DFT results

## BeBr₂Se₂Zn₂ (P4̄2₁m)
HSE results
formation energy: -0.96 eV per atom

## OsSc₆Te₂ (P6̄2m)
r2SCAN+rVV10 results
formation energy: -0.79 eV per atom

## IRhTe (R3m)
HSE06+D3 results
formation energy: -0.51 eV per atom

## GaNO₂Zn₂ (Cmc2₁)
HSE results
formation energy: -1.20 eV per atom

## C₅HfTa₅ (C2/m)
r²SCAN results
formation energy: -0.76 eV per atom

## CdCuSb₅Si₃ (P1)
r2SCAN+rVV10 results
formation energy: 0.12 eV per atom

## AlCrSi (I4mm)
r²SCAN results
formation energy: -0.15 eV per atom

## BeI₁₂Sm₆ (R3̄)
r²SCAN results
formation energy: -1.41 eV per atom

## O₄SeTe (Pbam)
HSE06+D3 results
formation energy: -0.81 eV per atom

## B₃BeC₂Tm₂ (Pmc2₁)
GGA-PBEsol results
formation energy: -0.52 eV per atom

## AuRbTe₂Zn (Cmme)
HSE results
formation energy: -0.67 eV per atom

## FeO₂Tl (R3m)
r2SCAN+U results
formation energy: -1.19 eV per atom

## Fe₃Zn (Pm3̄m)
r²SCAN results
formation energy: 0.02 eV per atom

## Ge₄O₂₄Sr₈TiZr₃ (Pm3̄m)
PBE0 results
formation energy: -2.87 eV per atom

## HTc₇ (R3̄)
r²SCAN results
formation energy: 0.07 eV per atom

## AlSbTeZn (P3m1)
r2SCAN+rVV10 results
formation energy: -0.37 eV per atom

## Ge₃N₂O₃ (Cmc2₁)
r²SCAN results
formation energy: -1.03 eV per atom

## magnesium carbodiimide (MgCN₂) (I4̄2d)
HSE results
formation energy: -0.12 eV per atom
expt.: MgCN2 (R-3m): formation enthalpy -60.3 kcal/mol (298 K)

## DyO₆Pb₂Ta (P2₁/c)
r²SCAN results
formation energy: -2.61 eV per atom

## Nb₂O₈SnW (Amm2)
r²SCAN results
formation energy: -2.31 eV per atom

## HInO₅PTl (Pna2₁)
HSE results
formation energy: -1.76 eV per atom

## titanium oxydibromide (TiOBr₂) (Imm2)
HSE06+D3 results
formation energy: -1.89 eV per atom

## CrO₁₂V₇ (R3)
r²SCAN results
formation energy: -2.62 eV per atom

## CaHf₂LuN₄ (Imma)
r²SCAN results
formation energy: -1.92 eV per atom

## BaCu2O4 (Fmmm)
HSE06+D3 results
formation energy: -1.22 eV per atom

## O₃TiY (Cc)
r2SCAN+U results
formation energy: -3.55 eV per atom

## Nb₄O₇Ta₆ (I4/mmm)
r²SCAN results
formation energy: -1.79 eV per atom

## MnO₆PdPt₂ (Cccm)
r2SCAN+U results
formation energy: -0.99 eV per atom

## N₇Sc₈ (P3̄m1)
r²SCAN results
formation energy: -2.03 eV per atom

## B₂C₂Tb (P4/mbm)
r²SCAN results
formation energy: -0.54 eV per atom

## Cu₁₅O₈ (R3̄m)
r²SCAN results
formation energy: -0.48 eV per atom

## Mo₂Tc (I4/mmm)
r²SCAN results
formation energy: 0.05 eV per atom